Computed values

According to r²SCAN+rVV10, Ta5Pd (P4/mmm, tetragonal) has an electronic DOS in a window of about ±0.2 eV centered on the Fermi energy of 0.913 states/eV per atom.